Simulation summary

Crystal  Space group  Case  Functional  Remark  Result
InGaZnO4 in a low-density amorphous state at 5.53 g/cm³  -  Zn atom (bonded to 4 O; to 5 O without the defect; 3.78 Å from the defect) at interstitial H (charge -1; as a hydroxyl; nearest metals Zn at 2.3 Å, In at 2.6 Å, Zn at 2.9 Å, In at 2.9 Å and Ga at 2.9 Å)  r2SCAN  such values missed their lab check; a learned potential made the glass; metals trap two of the electrons, and in HSE06 such forms are almost never as stable as charge +1  ⁶⁷Zn quadrupole coupling C_Q (eQV_zz/h) 27.8 MHz; quadrupolar asymmetry 0.53
α-quartz SiO2  P3221  C on Si's site next to Ge on Si's site, charge 0, atom: Ge with 4 O at 1.74 to 1.77 Å, part of the defect  PBEsol ΔSCF on r²SCAN geometries  such values missed their lab check  Ge 2p XPS chemical shift vs. Ge on the Si site (q = 0) 0.13 eV
CH3CH2CHCH2/Ru(10-11)  -  -  detailed balance with unit sticking on r²SCAN+rVV10//rev-vdW-DF2  the same calculation in rev-vdW-DF2 missed its lab check on binding energies  log₁₀ of the desorption rate coefficient in s⁻¹ at 200 °C -4.2; log₁₀ of the desorption rate coefficient in s⁻¹ at 300 °C -0.3; log₁₀ of the desorption rate coefficient in s⁻¹ at 400 °C 2.4
amorphous HfO2 with 6.7 OH per nm²  -  reaction O-H* + HfCp(NMe2)3 → O-Hf(C5H5)(NMe2)2* + HNMe2 (HfCp(NMe2)3 = (cyclopentadienyl)tris(dimethylamido)hafnium) at a full inhibitor layer of ethanethiol (bound by EtSH + OH* → C2H5S* + H2O; 3.3 per nm²), 1.19 nm² cell  r²SCAN+rVV10  not checked against measurements; a surface atom is drawn up, over an unknown barrier; an unconfirmed saddle; one patch of a glass that a learned potential made  ΔETS (vs. separated reactants) -0.10 eV; Ea from the adsorbed state 0.79 eV; ΔETS = ETS(with inhibitor) − ETS(without inhibitor), best site on each surface 1.63 eV